When monoclinic (P21/c) HfO2 with Y on 6.25% of the cation sites and V on 6.25% of the cation sites (stress-free, one quasi-random Hf28Y2V2O64 cell) is calculated with r2SCAN+rVV10, the mean Born dynamical charge of Y is 3.99 e, the mean Born dynamical charge of Hf is 5.19 e, the mean Born dynamical charge of V is 5.55 e and the mean Born dynamical charge of O is -2.57 e.